Calculated properties

When Pd5Zn2P [Pbam] is calculated with DFT-r2SCAN, the shear modulus μ is 42 GPa and the Young modulus is 116 GPa.